First-principles data

amorphous Al2O3 (bare surface), etch step ClF3(g) → ClF2 (on 1 Al and 1 O) + F (on 1 Al) (ClF3 breaking its Cl-F bond), 1.11 nm² cell by r²SCAN+rVV10 (remark: a lower product lies off this path; one patch of a glass that a learned potential made; charges from the smooth valence density) → overall Bader (AIM) charge on the atoms of gas-phase origin with the products adsorbed on the surface -0.76 e
β-Si3N4(10-10) with a mixed termination of 4.5 NH2 nm⁻² and 4.5 NH nm⁻², etch step (*N)2Si(OH)2 + H2O(g) → (*N)Si(OH)3 + *NH (H2O breaking the Si-N back bond, with a neighbouring group of the surface as the proton's relay; once the site has reacted with 1 H2O), 1.32 nm² cell by r²SCAN+rVV10 (remark: charges from the smooth valence density) → overall Bader (AIM) charge on the atoms of gas-phase origin with the products adsorbed on the surface -0.40 e
α-cristobalite SiO2(101) with 4.9 Si-CH3 per nm², etch step (*O)3Si(CH3) + HCl(g) → (*O)2SiCl(CH3) + *OH (HCl breaking the Si-O back bond), 1.63 nm² cell by r²SCAN+rVV10 (remark: charges from the smooth valence density) → summed Bader partial charge of the atoms supplied by the gas (transition state) -0.09 e, overall Bader (AIM) charge on the atoms of gas-phase origin with the products adsorbed on the surface -0.07 e
clean Cu2O(111) surface, etch step F2(g) → F (on 1 Cu) + F (on 3 Cu), with the surface's Cu-Cu and Cu-Cu formed, and Cu-Cu and Cu-Cu parted (F2 breaking its F-F bond), 1.24 nm² cell by r²SCAN+rVV10 (remark: a state is metallic, and so sensitive to the k-mesh; the surface is metastable, as it has a lower form; charges from the smooth valence density) → overall Bader (AIM) charge on the atoms of gas-phase origin with the products adsorbed on the surface -1.45 e
clean InP(110) surface, reaction Ga(CH3)3(g) → Ga(CH3)2* + CH3* (dissociative adsorption; Ga(CH3)2 goes to the P atom and CH3 to the In atom) at two top atoms that face each other across a trough (bare In and bare P), 1.47 nm² cell by r²SCAN+rVV10 (remark: charges from the smooth valence density) → total Bader charge of the incoming gas-phase atoms at the transition state -0.01 e, Bader charge summed over the atoms from the gas phase, adsorbed products 0.00 e
pristine monoclinic ZrO2(-111), etch step F2(g) → F (on 1 O and 1 Zr) + F (on 1 Zr), with the surface's Zr-O parted (F2 breaking its F-F bond), 1.33 nm² cell by r²SCAN+rVV10 (remark: charges from the smooth valence density) → overall Bader (AIM) charge on the atoms of gas-phase origin with the products adsorbed on the surface -0.95 e
bare InAs(110), etch step PF3(g) → F (on 1 In) + PF2 (on 1 As) (PF3 breaking its P-F bond), 1.57 nm² cell by r²SCAN+rVV10 (remark: charges from the smooth valence density) → overall Bader (AIM) charge on the atoms of gas-phase origin with the products adsorbed on the surface -0.70 e
diamond(100)-(2×1), with one F on each dimer atom, etch step (*C)2(*CF)CF + HF(g) → (*C)(*CF)CF2 + *CH (HF breaking the C-C back bond), 1.01 nm² cell by r²SCAN+rVV10 (remark: charges from the smooth valence density) → summed Bader partial charge of the atoms supplied by the gas (transition state) -0.11 e, overall Bader (AIM) charge on the atoms of gas-phase origin with the products adsorbed on the surface -0.61 e
hexagonal La2O3, clean (0001) surface, etch step SOCl2(g) → Cl (on 2 La) + SOCl (on 1 La and 1 O), with the surface's La-O formed (SOCl2 breaking its S-Cl bond), 1.20 nm² cell by r²SCAN+rVV10 (remark: charges from the smooth valence density) → overall Bader (AIM) charge on the atoms of gas-phase origin with the products adsorbed on the surface -0.27 e
pristine rutile SnO2(110), etch step Br2(g) → Br (on 1 O) + Br (on 1 Sn) (Br2 breaking its Br-Br bond), 1.29 nm² cell by r²SCAN+rVV10 (remark: may be too low, as electrons may enter the slab's coarsely sampled conduction band; sensitive to the slab's thickness; charges from the smooth valence density) → summed Bader partial charge of the atoms supplied by the gas (transition state) -0.14 e